NbPt$_{2}$Cu (Pmmn, orthorhombic) by r²SCAN -> formation energy per atom -0.60 eV per atom
trirutile Cr$_{2}$WO$_{6}$ by r2SCAN+U+rVV10 -> formation energy per atom -2.33 eV per atom
Al$_{32}$SbN$_{31}$ (P-43m, cubic) by r²SCAN -> formation energy per atom -1.46 eV per atom
Ba3YCr4(PO4)8 (C2) by r2SCAN+U -> formation energy per atom -2.72 eV per atom
Ba3Ti3O6(BO3)2 (P-62m) by r²SCAN -> formation energy per atom -3.22 eV per atom
Zr2CoGe2 (C2/m) by r²SCAN -> formation energy per atom -0.76 eV per atom
HfTa5Mo6 (Immm) by r²SCAN -> formation energy per atom -0.15 eV per atom
Cu$_{2}$CdSiTe$_{2}$S$_{2}$ (Fmm2, orthorhombic) by r2SCAN+rVV10 -> formation energy per atom -0.37 eV per atom